Calculated properties

With r2SCAN+rVV10, we obtain for the (101) surface of PbPdCa (space group No. 62) a work function of 3.23 eV.
With r2SCAN, we obtain for Pd5MgSb (space group No. 123) a magnetic moment of 0.00 μB per atom.
With r2SCAN, we obtain for the (110) surface of Hf4PbSr23O32 (space group No. 65) a surface energy of 0.62 J/m².
With r2SCAN, we obtain for Sr2TeF2 (space group No. 164) a volume of 24.5 Å³ per atom.
Calculations on LiTaO3 (space group Pnma) with the study of doping limits (r2SCAN, against HSE06's band edges) yield a n-type doping limit below the conduction-band bottom of -0.10 eV.
Calculations on the (-113) surface of Co13Fe2 (space group No. 2) with r2SCAN yield an adsorption energy of whole NH3 in r2SCAN of -0.96 eV.
With learned potential, on a structure that it relaxed and DFT didn't, we obtain for the (114) surface of Pt4Ni3Ta (space group No. 139) (slab: large) an adsorption energy of H by a learned potential, on a structure that it relaxed and DFT didn't of -0.54 eV, an adsorption energy of S by a learned potential, on a structure that it relaxed and DFT didn't of -2.16 eV and an adsorption energy of H less that of S by a learned potential, on a structure that it relaxed and DFT didn't of 1.62 eV.
With derived from a search for surface states (r2SCAN+rVV10), we obtain for stannite Cu2ZnGeS4 (space group I-42m) a share of the crystal's semilocal gap that the face keeps of 100 %.